First-principles data

crystal; symmetry; functional; volume [Å³/atom]
Ba₃Gd₂O₅(O₂); C2/m, monoclinic; DFT-r2SCAN; 18.4
Ba₃Ga₂Sb₄; Pnma, orthorhombic; HSEsol; 33.7
LiHoRh₂; Fm3̄m, cubic; DFT-r2SCAN; 15.9
La₆Ir₃Sn; I4/mcm, tetragonal; DFT-r2SCAN; 28.1
Sc₂TiO₅; Cmc2₁, orthorhombic; r²SCAN+U; 12.5
SnTa₂Se₄; Imm2, orthorhombic; r²SCAN+rVV10; 23.4
BeTe; F4̄3m, cubic; r²SCAN+rVV10; 22.6
Hf₂N; Pnnm, orthorhombic; r²SCAN+rVV10; 15.2